Calculated properties

[rev-vdW-DF2] SiH3Cl adsorbed on Si-terminated IrSi(011) (axes b < a < c) with 5.1 F per nm² adsorbed beforehand, 1.57 nm² of surface per periodic cell (remark: it may split as it lands): minimum bond length from adsorbed-species hydrogen to surface iridium = 1.90 Å, max. Si-H bond length (adsorbate) = 1.57 Å, internal Si-Cl bond length of the adsorbate = 2.05 Å